Calculated properties

harmonic transition-state theory on RPBE//rev-vdW-DF2 run on CH2CHC(O)CHCHCCH* + O* → CHCHC(O)CHCHCCH* + OH* step on the (110) surface of Mo finished: log10(kf/s⁻¹) at 200 °C, per site at unit coverages = -2.2, log10(kf/s⁻¹) at 300 °C, per site at unit coverages = 0.4, log10(kf/s⁻¹) at 400 °C, per site at unit coverages = 2.3, log10 of the reverse reaction rate per site in s⁻¹ at unit coverages and 300 °C = 5.3
harmonic transition-state theory on r2SCAN+rVV10//rev-vdW-DF2 run on elementary step CH2C(CH)OH* + * → CH2COH* + CH* on Ir(111) (remark: the same calculation in rev-vdW-DF2 missed its lab check on barriers) finished: log10(k1/s⁻¹), forward step, T = 200 °C = 7.4, log10(k1/s⁻¹), forward step, T = 300 °C = 8.3, log10(k1/s⁻¹), forward step, T = 400 °C = 9.0, log10 of the reverse reaction rate per site in s⁻¹ at unit coverages and 300 °C = 2.9
harmonic transition-state theory on rev-vdW-DF2 run on the reaction cyclo[C(CH2CH3)CH2CH2CH2CHCH]* → cyclo[C(CH2CH3)CH2CH2CHCHCH]* + H* on Ru(10-15) (remark: this method missed its lab check on barriers) finished: log10(k1/s⁻¹), forward step, T = 200 °C = 10.8, log10(k1/s⁻¹), forward step, T = 300 °C = 11.3, log10(k1/s⁻¹), forward step, T = 400 °C = 11.7, log10 of the reverse reaction rate per site in s⁻¹ at unit coverages and 300 °C = 6.4
harmonic transition-state theory on optB88-vdW//rev-vdW-DF2 run on decomposition of surface-bound CF2O to surface-bound CFO and fluorine adatom on Rh(111) (remark: the same calculation in rev-vdW-DF2 missed its lab check on barriers; no saddle was found on the path) finished: log10(k1/s⁻¹), forward step, T = 200 °C = 12.5, log10(k1/s⁻¹), forward step, T = 300 °C = 12.8, log10(k1/s⁻¹), forward step, T = 400 °C = 13.0, log10 of the reverse reaction rate per site in s⁻¹ at unit coverages and 300 °C = 6.8, log10 of the fraction of gas-phase collisions with the surface that lead to reaction at 300 °C = -0.1